Computed values

Compound	Symmetry	Theory	Result
intermetallic YAu3Ga	Pnma	r2SCAN	states at Fermi level with spin-orbit coupling 0.38 per eV per atom
Ti2O(PO4)2	P-1	r²SCAN shifted to the HSE06 gap	onset of direct absorption at 1 per μm 4.86 eV; calculated onset above band gap 0.06 eV; onset of direct absorption at 10 per μm 5.05 eV; direct absorption at 589 nm 0.00 per μm; efficiency of an ideal solar cell 0.5 μm thick by direct absorption 0.0 %